RuCa2H6 (space group No. 225) by the study of doping limits (r²SCAN, against HSE06's band edges) → n-type doping limit below the conduction-band bottom -0.35 eV, p-type doping limit above the valence-band top 1.28 eV, higher doping limit 1.28 eV